compound; symmetry; theory; ρ(300 K) [μΩ·cm]
tetragonal TaPd6Sb; P4/mmm; r²SCAN; 35.2
La2Zn3Al; Cm; GGA-PBEsol; 52.7